Simulation summary

## hydrogenated amorphous silicon carbon nitride (SiCN:H) with 39 at.% H (model composition Si36N22C28H54), reaction Si-N + H2S → Si-SH + H-N of one molecule with one Si-N bond, one site chosen for a low TS, d(Si–N) = 1.77 Å, neighbors: 2 N + 2 C (attacked Si), 1 H + 2 Si (leaving N), angles to the bond at N = 116°, 118°
rev-vdW-DF2 on r²SCAN+rVV10 geometries results
remark: not checked against measurements; the glass is a bond-switching model
initial-state energy (molecule next to the bond) referenced to the free gas and the bare glass: -0.43 eV

## amorphous InGaZnO4 of low density (4.75 g/cm³), O atom (bonded to 2 In and 2 Zn; 3.54 Å from the defect) at interstitial H (charge -1; as H on metal; nearest metals Ga at 1.6 Å, In at 2.9 Å, Zn at 2.9 Å, In at 3.1 Å and Zn at 3.1 Å)
DFT (r2SCAN) results
remark: not checked against measurements; a learned potential made the glass; the structure isn't a minimum in HSE06; usually not the lowest form at this charge; includes a lasting rearrangement of the glass; without the cell's charged background, about 0.2 eV higher per unit of positive charge; with the core hole its sign may differ
O 1s binding energy shift without final-state effects, relative to the O average in the defect-free film: -0.21 eV
O 1s binding energy shift without final-state effects, relative to the same atom in the absence of the defect: -0.02 eV

## ferroelectric orthorhombic (Pca2_1) HfO2(111) sandwiched between short-circuited Si-terminated CoSi2(111) electrodes, 6 cation planes thick, fluorite-type CoSi2 strained to fit the film, abrupt single-domain model, polarization counted from cubic fluorite, at the interface that the polarization points toward
r²SCAN+rVV10 results
remark: not checked against measurements; the electrode is strained by up to 5.3%
2D density of O(film)···Si(electrode) close contacts: 2.2 per nm²
minimum distance between O in the film and Si in the electrode: 1.71 Å
⟨d⟩ of O(film)–Si(electrode) contacts: 1.71 Å
2D density of Hf(film)···Si(electrode) close contacts: 17.8 per nm²
minimum distance between Hf in the film and Si in the electrode: 3.05 Å
⟨d⟩ of Hf(film)–Si(electrode) contacts: 3.27 Å

## dissociative electron attachment to gas-phase GeCl3(OSiH3) yielding Cl⁻ and GeCl2(OSiH3)
r²SCAN-D4//ωB97X-D3(BJ) results
remark: not checked against measurements
thermochemical threshold E_th(0 K): 0.22 eV

## amorphous In-Ga-Zn oxide (In:Ga:Zn = 1:3:6), Ga atom (bonded to 4 O; 3.10 Å from the defect) at interstitial H (charge +1; as a hydroxyl; nearest metals Ga at 2.4 Å, In at 2.6 Å, In at 2.6 Å, Zn at 2.7 Å and Zn at 2.9 Å)
DFT (r2SCAN) results
remark: not checked against measurements; a learned potential made the glass; without the cell's charged background, about 0.2 eV higher per unit of positive charge; with the core hole its sign may differ
Ga 1s binding energy shift without final-state effects, relative to the Ga average in the defect-free film: 0.50 eV
Ga 1s binding energy shift without final-state effects, relative to the same atom in the absence of the defect: 0.21 eV

## free-standing defect-free H-phase MoS2 monolayer with one Ag adatom, at 4% biaxial tensile strain
r²SCAN+rVV10 results
remark: not checked against measurements
E_b for penetration through the sheet, from the landing site: 3.44 eV

## Si DB (back bonds: 2 Ge, 1 Si) near the HfO2/SiO2/Si0.75Ge0.25(001) interface (Si0.75Ge0.25 pseudomorphic to Si), 0.6 Å into the Si0.75Ge0.25 from interface 4, the lower (001) face of Si0.75Ge0.25 against SiO2, total charge 0, reaction: Si-H + NH3 → Si-NH2 + H2
HISS results
remark: one path at one site in one model; the bonds that change differ from those named; an end point may not be fully relaxed; the path dips below its end; not checked against measurements
reaction energy: 0.14 eV

## alpha-Al2O3, Al-site Er (Er_Al)
DD-RSH-CAM results
nearest-neighbour Er–O distance, charge state -2: 2.11 Å
off-center distance of the Er dopant, charge state -2: 0.26 Å

## fluorinated silicate glass (SiOF) containing 7 at.% F (Si36F8O68 cell), reaction Si-O + HF → Si-F + H-O of one molecule with one Si-O bond, for one representative 1.63 Å Si–O bond, attacked Si coordinated by 4 O, leaving O by 2 Si, Si–O–Si angle 130°
PBE0-D3(BJ) on r²SCAN+rVV10 geometries results
remark: not checked against measurements; the glass is a bond-switching model
initial-state energy (molecule next to the bond) referenced to the free gas and the bare glass: 0.18 eV

## amorphous In-Ga-Zn oxide (In:Ga:Zn = 1:1:2), Zn atom (neighbours O at 1.87, 1.95, 2.02 and 2.11 Å; nearest metal Ga at 2.76 Å; 4.25 Å from the defect) at an O vacancy (charge +1; the missing O was bonded to 2 In and 1 Ga; nearest metals In at 2.1 Å, Ga at 2.5 Å, In at 2.6 Å, Zn at 3.1 Å and In at 4.0 Å)
HSE06 on r²SCAN geometries results
remark: not checked against measurements; a learned potential made the glass; the isotropic part lacks core polarization; this form is never the stable one in HSE06
isotropic ⁶⁷Zn hyperfine coupling constant: 31.2 MHz
smallest-magnitude principal value of the ⁶⁷Zn hyperfine tensor: 30.1 MHz
principal value of A(⁶⁷Zn) with the second-largest magnitude: 30.3 MHz
largest-magnitude principal value of the ⁶⁷Zn hyperfine tensor: 33.4 MHz

## gaseous NiI(NH2), name: amidoiodonickel
ωB97M-V without VV10//ωB97X-D3(BJ) results
dipole moment: 3.56 D

## one Zn atom on defect-free freestanding single-layer 1T-ZrS2, at the transition state for crossing the sheet
r²SCAN+rVV10 results
atom-to-midplane distance of the sheet: 0.03 Å
net Bader charge of Zn: 0.68 e
d_min(Zn–S): 2.16 Å
d_min(Zn–Zr): 2.56 Å
energy penalty for distorting the sheet: 3.66 eV

## isolated neutral In–Os diatomic system, lowest-lying state found, measured from the free-atom dissociation limit
scalar-relativistic PBE0 results
remark: not checked against measurements; lacks spin-orbit coupling, which matters here
E_int at R = 1.1 Å: 182.1 eV
E_int at R = 1.2 Å: 118.2 eV
E_int at R = 1.3 Å: 77.05 eV
E_int at R = 1.4 Å: 50.37 eV
E_int at R = 1.5 Å: 33.02 eV
E_int at R = 1.6 Å: 21.37 eV

## ferroelectric LiTaO3 (space group No. 161), O-site C (C_O)
hybrid DFT (HSE06) results
nearest-neighbour C–O distance, charge state +4: 1.29 Å
off-center distance of the C dopant, charge state +4: 1.63 Å
nearest-neighbour C–Ta distance, charge state -2: 1.89 Å
off-center distance of the C dopant, charge state -2: 0.13 Å

## elementary step SiFI* + * → SiF* + I* on C54-TiSi2(111) with Si termination
rev-vdW-DF2 results
remark: this method missed its lab check; the saddle has no imaginary mode on a rigid slab
reaction barrier measured from the adsorbed reactant: 0.34 eV

## gaseous [Mo(OEt)4]2
ωB97M-V//PBE0-D3(BJ) results
remark: a ground state's spin is unsure
ground-state spin multiplicity: 5

## TiI2(a) → TiI(a) + I(a) on the Al-terminated (110) face of Al3Ti
harmonic transition-state theory on r²SCAN+rVV10//rev-vdW-DF2 results
remark: the same calculation in rev-vdW-DF2 missed its lab check on barriers; the program warned about an electronic state
log10 of the forward rate coefficient in s⁻¹ at 200 °C: 5.0
log10 of the forward rate coefficient in s⁻¹ at 300 °C: 6.2
log10 of the forward rate coefficient in s⁻¹ at 400 °C: 7.1
common logarithm of the rate constant of the back reaction in s⁻¹ per site, at 300 °C and unit coverages: 10.7

## ScCu2Si2 (space group No. 139), geometry optimized at the r²SCAN level
DFT (r2SCAN) results
ρλ along the a axis at constant λ: 18.3 ×10⁻¹⁶ Ω m²
(ρ₀λ)_c, constant mean free path: 18.5 ×10⁻¹⁶ Ω m²
ρ_0λ from the directionally averaged conductivity in the constant-mean-free-path approximation: 18.4 ×10⁻¹⁶ Ω m²

## vacancy-compensated Al-doped Hf0.5Zr0.5O2 (monoclinic, P21/c) with 6.25% Al on cation sites and 1.56% vacancies on O sites, epitaxially strained to the (001) plane of the polar phase at +2% biaxial strain, in its own lowest-energy orientation, single Hf15Zr15Al2O63 SQS
r²SCAN+rVV10 results
remark: not checked against measurements
energy relative to the polar orthorhombic Pca2_1 film: -63.1 meV per formula unit

## dissociative ionization of gaseous CF3OCF3 by electron impact to give CF3O + CF3⁺ + 2 e⁻, parent molecule: bis(trifluoromethyl) ether
B2GP-PLYP-D3(BJ)//ωB97X-D3(BJ) results
remark: this method's mean absolute error is over its lab check's limit
thermochemical threshold E_th(0 K): 13.50 eV

## a-Ga-Zn-O (cation ratio Ga:Zn = 5:1), O atom (bonded to 2 Ga and 2 Zn; 3.01 Å from the defect) at interstitial H (charge +1; as a hydroxyl; nearest metals Zn at 2.4 Å, Ga at 2.6 Å, Ga at 2.6 Å, Zn at 2.8 Å and Zn at 2.8 Å)
DFT (r2SCAN) results
remark: not checked against measurements; a learned potential made the glass; without the cell's charged background, about 0.2 eV higher per unit of positive charge; with the core hole its sign may differ
O 1s binding energy shift without final-state effects, relative to the O average in the defect-free film: 0.61 eV
O 1s binding energy shift without final-state effects, relative to the same atom in the absence of the defect: 0.16 eV

## SiO2 on Si0.75Ge0.25(110) strained to Si, Si dangling bond (backed by three Si, a centre of the Pb family) near the interface, 0.9 Å into the Si0.75Ge0.25 from interface 1, total charge 0, reaction: Si• + H2 → Si-H + H
HISS + transition-state theory with a kT/h prefactor results
remark: one path at one site in one model; the released atom ends up bonded, not free; the reactants have a lower arrangement; the same calculation in HSE06 missed its lab check
base-10 logarithm of the zero-point-corrected forward rate in s⁻¹ at 125 °C: 0.5
base-10 logarithm of the zero-point-corrected forward rate in s⁻¹ at 400 °C: 5.8

## MoSi2 (space group No. 139), freestanding (110) thin film (t = 1.81 nm), 8 atomic planes, ordered array of 5.6 F adatoms per nm² on the upper surface, at 300 K, current flow in the [1-1-1] direction
PBEsol on rescaled r²SCAN geometries results
remark: not checked against measurements
G_ball/W (ΔE_F = -0.2 eV): 8.36 G₀/nm
G_ball/W (ΔE_F = -0.1 eV): 7.17 G₀/nm
G_ball/W (ΔE_F = +0.1 eV): 5.48 G₀/nm
G_ball/W (ΔE_F = +0.2 eV): 5.75 G₀/nm

## the reaction Al(CH3)2BrCl* → Al(CH3)BrCl* + CH3* on Al-terminated γ-TiAl(110)
r²SCAN+rVV10//rev-vdW-DF2 results
remark: this method puts whole depositions too far uphill; the slab's lower magnetic state isn't used
ΔE of reaction with adsorbates at infinite separation: -0.26 eV

## *OSiO → *SiO + *O over Mo(321)
RPBE//rev-vdW-DF2 results
remark: not checked against measurements
ΔE of reaction with adsorbates at infinite separation: -0.83 eV

## gas-phase dissociative ionization e⁻ + GaMe3(SMe2) → GaMe2(SMe2) + CH3⁺ + 2 e⁻
r²SCAN-D4//ωB97X-D3(BJ) results
remark: not checked against measurements
thermochemical threshold E_th(0 K): 13.14 eV

## Pb on Se's site in free-standing monolayer 2H-WSe2
dielectric-dependent range-separated hybrid r²SCAN results
remark: such values missed their lab check
donor level (+/0) above E_v: 0.56 eV
donor ionization energy (+/0): 2.01 eV
vacuum-referenced (+1/0) charge transition level: -5.20 eV
acceptor ionization energy (0/−): 1.67 eV
acceptor level (0/−) below E_c: 0.90 eV
vacuum-referenced (0/-1) charge transition level: -4.09 eV

## S at the (10-11)[1-210] symmetric tilt grain boundary in hcp Ru, substituting for Ru, 1.52 solute atoms per nm²
LAK + Landauer transport results
remark: the same calculation in r2SCAN missed its lab check on pure metals' clean boundaries; may not be converged
RA_doped − RA_clean: 0.195 fΩ m²
area-normalized resistance: 0.483 fΩ m²
electron reflection coefficient R (mean): 44.0 %
conductance per area from the Landauer formula: 0.9119 ×10¹⁵ S/m²

## coherently strained Al on Ir(110), 2 atomic layers thick
r²SCAN+rVV10 results
E_vac − E_F: 4.43 eV
minimum first-layer–substrate Ir distance: 2.58 Å
atoms-in-molecules (AIM) charge per atom of the first layer: 1.81 e
unsigned Hirshfeld spin moment per atom in the outermost layer: 0.00 μ_B

## C15 MgCu2, geometry optimized at the r²SCAN level
HSE06 + Boltzmann transport with a constant relaxation time results
remark: the same calculation in r2SCAN missed its lab check on Hall coefficients for a constant mean free path
295 K ordinary Hall coeff. (low field, − for electrons, + for holes): -1.19 ×10⁻¹⁰ m³/C

## cleavage of the Si–Sn bond by aqueous F⁻ in the SiH2(OH)-SnH3 cluster model of SiGeSn, 3 extra explicit H2O, [etchant] = 1 M, direct route, no adduct
LC-ωPBE-D3(BJ)/SMD//B3LYP-D4 results
remark: this method missed its lab check
ΔG of the reactant complex vs. separated reactants (25 °C): 24.9 kJ/mol
TS1 Gibbs energy minus the sum of the isolated reactant Gibbs energies (Si-F formation, Si-Sn scission, T = 25 °C): 58.4 kJ/mol
free energy at 25 °C of the bond-cleaved intermediate with a new group on the centre, relative to the isolated reactants: 16.5 kJ/mol
Gibbs free energy of the second transition state (H transfer) relative to the separated reactants at 25 °C: 35.0 kJ/mol
relative Gibbs energy of the post-reaction complex (25 °C, separated reactants as zero): -37.3 kJ/mol

## the gas-phase abstraction WF6 + H → WF5 + HF
transition-state theory with Eckart tunneling on PBE0-D3(BJ)//ωB97X-D3(BJ) results
remark: not checked against measurements; strong spin-orbit coupling is left out
log10 k at 100 °C (high-pressure limit, k in cm³ molecule⁻¹ s⁻¹): -15.7
log10 k at 200 °C (high-pressure limit, k in cm³ molecule⁻¹ s⁻¹): -14.7
log10 k at 300 °C (high-pressure limit, k in cm³ molecule⁻¹ s⁻¹): -13.9
log10 k at 400 °C (high-pressure limit, k in cm³ molecule⁻¹ s⁻¹): -13.3